full-Heusler Mn₂VSi | DFT (LDA) | magnetic moment 0.0 μB per atom
ReWSe₄ in P6̄m2 | HSEsol | magnetic moment 0.2 μB per atom
Co₃VN in Pm3̄m, (001) in-plane biaxial strain of +1.5%, no out-of-plane cell relaxation | RPBE | magnetic moment 1.0 μB per atom
CoLiCsF₄ in P4/mmm, at p = 3 GPa | r2SCAN+rVV10 | magnetic moment 0.0 μB per atom
MnAs in P63/mmc | DFT-PBE | magnetic moment 1.3 μB per atom; vs measured: saturation moment per atom 1.7 μB (NiAs type, extrapolated to 0 K, magnetization)
Ni₂CoFe in F4̄3m, at p = 9 GPa | revPBE | magnetic moment 1.4 μB per atom
CuNiRh in I4mm | SCAN | magnetic moment 0.5 μB per atom
WVSSe3 in P3m1, on the lattice of WMoSSe3 | DFT-r2SCAN | magnetic moment 0.2 μB per atom
VWS₂Se₂, two-dimensional crystal, with the lattice vectors of WMoS₂Se₂ | DFT-PBE | magnetic moment 0.0 μB per atom
Co₃RuLi₄O₈ in R3̄m | DFT (LDA) | magnetic moment 0.0 μB per atom
Ni₇Eu₃BC in P6₃/mmc | PBE+U | magnetic moment 1.8 μB per atom
TiNbHf₂O₈ in P4̄2m, -0.75% biaxial strain parallel to (001) | DFT (LDA) | magnetic moment 0.0 μB per atom